clean W(110) surface, reaction Mo(PhEt)2 → C16H19Mo* + H* (by C-H scission; Mo(PhEt)2 = bis(ethylbenzene)molybdenum) at a full inhibitor layer of trimethoxy(propyl)silane (bound by Si(nPr)(OMe)3 → SiC5H13O2* + CH2O* + ½ H2; 2.0 per nm²), in-plane cell area 1.48 nm²
functional: r2SCAN+rVV10
remark: the inhibitors move aside, over an unknown barrier
net Bader charge of the reacting C atom at the TS: -0.24 e
net Bader charge of the reacting H atom at the TS: -0.13 e

bare Ru(0001), reaction Ru(dmbd)(CO)3 → Ru(dmbd)(CO)2* + CO* (Ru(dmbd)(CO)3 = tricarbonyl(2,3-dimethylbutadiene)ruthenium) at a full inhibitor layer of ethanol (bound by EtOH → C2H5O* + ½ H2; 5.7 per nm²), less one molecule per cell,, 1.57 nm² cell
functional: r2SCAN+rVV10
remark: the inhibitors move aside, over an unknown barrier
net Bader charge of the reacting C atom at the TS: 0.70 e

clean Cu(111) surface, reaction Hf(NMe2)4 → C8H23HfN4* + H* (by C-H scission; Hf(NMe2)4 = tetrakis(dimethylamido)hafnium) at a full inhibitor layer of 1,3-dimethylimidazol-2-ylidene (bound by IMe → C5H7N2* + ½ H2; 3.4 per nm²), in-plane cell area 1.48 nm²
functional: r2SCAN+rVV10
remark: its electronic state is in doubt; the inhibitors move aside, over an unknown barrier
net Bader charge of the reacting C atom at the TS: 0.42 e
net Bader charge of the reacting H atom at the TS: -0.24 e

clean Mo(110) surface, reaction C6H17N2Si* + H2 → SiMe2(NMe2)2 + H* at a full inhibitor layer of bis(dimethylamino)dimethylsilane (bound by SiMe2(NMe2)2 → SiC6H17N2* + ½ H2; 2.0 per nm²), in-plane cell area 1.54 nm²
functional: r2SCAN+rVV10
net Bader charge of the reacting C atom at the TS: -1.03 e

hydroxylated monoclinic HfO2(-111), with 2.3 terminal OH and 2.3 bridging OH per nm², reaction O-Hf(C5H5)(NMe2)2* + O3 → O-Hf(C5H5)(NMe2)(NMeCH2-OOOH)* (oxidant's insertion; following O-H* + HfCp(NMe2)3 → O-Hf(C5H5)(NMe2)2* + HNMe2; the grafted Hf is bonded to two O of the surface), 1.31 nm² cell
functional: r2SCAN+rVV10
net Bader charge of the reacting C atom at the saddle point: 0.21 e
net Bader charge of the reacting H atom at the saddle point: 0.32 e

otherwise hydrogen-terminated 4H-SiC(000-1) surface, reaction SiH2Cl* + H* → SiH2* + HCl(g) (elimination from an adsorbed fragment; the group's Cl leaves with the other site's H, and its Si atom bonds to that site) at two neighbouring top atoms (C-SiH2Cl and C-H), A<sub>cell</sub> = 0.98 nm²
functional: r2SCAN+rVV10
remark: charges from the smooth valence density
q<sub>Bader</sub>(reacting C) at the TS: -2.38 e
q<sub>Bader</sub>(reacting H) at the TS: 0.27 e
q<sub>Bader</sub>(reacting Si) at the TS: 2.58 e
q<sub>Bader</sub>(reacting Cl) at the TS: -0.74 e

clean Co(0001) surface, reaction Hf(NMe2)4 → C8H23HfN4* + H* (by C-H scission; Hf(NMe2)4 = tetrakis(dimethylamido)hafnium) at a full inhibitor layer of ethanol (bound by EtOH → C2H5O* + ½ H2; 5.4 per nm²), less one molecule per cell,, in-plane cell area 1.47 nm²
functional: r2SCAN+rVV10
remark: the reference layer relaxed to a lower form
net Bader charge of the reacting C atom at the TS: 0.32 e
net Bader charge of the reacting H atom at the TS: -0.19 e

methylated amorphous SiO2 (a model of SiOCH), with 2.8 Si-CH3 and 1.4 OH per nm², reaction C-H* + RuO4 → C-(RuO4·H)* at a full inhibitor layer of bis(dimethylamino)dimethylsilane (bound by SiMe2(NMe2)2 + H* → SiC4H12N* + C2H7N; 0.7 per nm²), 1.45 nm² cell
functional: r2SCAN+rVV10
remark: one patch of a glass that a learned potential made; the slab may have a lower form
net Bader charge of the reacting C atom at the TS: -0.84 e
net Bader charge of the reacting H atom at the TS: 0.42 e

hydroxylated wurtzite ZnO(0001), with 5.6 bridging OH per nm², reaction O-ZnEt* + O3 → O-Zn(CH2CH2-OOOH)* (oxidant's insertion; following O-H* + ZnEt2 → O-ZnEt* + C2H6; the grafted Zn is bonded to one O and one OH of the surface), 1.08 nm² cell
functional: r2SCAN+rVV10
remark: the polar slab has an unscreened field
net Bader charge of the reacting C atom at the saddle point: -0.10 e
net Bader charge of the reacting H atom at the saddle point: 0.34 e

amorphous TiO2 with 4.1 OH per nm², reaction O-[C6H11]* + MoO2Cl2 → O-MoOCl2(O[C6H11])* at a full inhibitor layer of 3-hexyne (bound by hexyne + H* → C6H11*; 2.7 per nm²), 1.46 nm² cell
functional: r2SCAN+rVV10
remark: an unconfirmed saddle; one patch of a glass that a learned potential made
net Bader charge of the reacting C atom at the TS: 0.86 e
net Bader charge of the reacting Mo atom at the TS: 2.31 e

amorphous Si<sub>3</sub>N<sub>4</sub>, surface groups: 4.3 NH<sub>2</sub>/nm² + 4.3 NH/nm², reaction [C2HN3]H* + RuO4 → [C2HN3]ORuO2(OH)* at a full inhibitor layer of 1,2,4-triazole (bound by triazole + NH2* → C2H2N3* + NH3; 3.4 per nm²), in-plane cell area 1.16 nm²
functional: r2SCAN+rVV10
remark: one patch of a glass that a learned potential made; the slab has a lower form
net Bader charge of the reacting C atom at the TS: 1.00 e
net Bader charge of the reacting H atom at the TS: 0.27 e

bare Ir(111), reaction SiMe3(NMe2) → C5H14NSi* + H* (by C-H scission; SiMe3(NMe2) = (dimethylamino)trimethylsilane), 1.02 nm² cell
functional: r2SCAN+rVV10
net Bader charge of the reacting C atom at the TS: -0.91 e
net Bader charge of the reacting H atom at the TS: 0.08 e

(10-10)-oriented AlN functionalized with a single NH<sub>2</sub> at every surface Al site and a single H at every surface N site, reaction N-AlMe(OiPr)* + N → N-AlMe(OCMe2)* + NH (hydrogen abstraction by a radical; following N-H* + AlMe2(OiPr) → N-AlMe(OiPr)* + CH4; the grafted Al is bonded to one N and one NH2 of the surface), A<sub>cell</sub> = 0.93 nm²
functional: r2SCAN+rVV10
remark: charges from the smooth valence density
q<sub>Bader</sub>(reacting C) at the TS: 0.54 e
q<sub>Bader</sub>(reacting H) at the TS: 0.25 e
q<sub>Bader</sub>(reacting N) at the TS: -0.32 e

clean TiN(100), reaction aniline → C6H6N* + H* (by C-H scission, on the surface's metal atoms), in-plane cell area 1.16 nm²
functional: r2SCAN+rVV10
net Bader charge of the reacting C atom at the TS: -0.24 e
net Bader charge of the reacting H atom at the TS: -0.28 e